Simulation summary

1. am-InGaZnO4, O atom (neighbours Ga at 1.86 Å (which has 3 O), In at 2.10 Å (6 O), In at 2.25 Å (6 O); 2.81 Å from the defect) at interstitial H (charge -1; as H on metal; nearest metals Ga at 1.6 Å, Zn at 2.9 Å, Ga at 3.2 Å, In at 3.2 Å and Ga at 3.3 Å): r2SCAN (remark: not checked against measurements; a learned potential made the glass; usually not the lowest form at this charge; without the cell's charged background, about 0.2 eV higher per unit of positive charge; with the core hole its sign may differ) O 1s XPS binding energy shift (initial-state approximation) referenced to the mean of all O sites in the defect-free film -0.50 eV, initial-state oxygen 1s core-electron binding energy minus that of the same atom without the defect -0.57 eV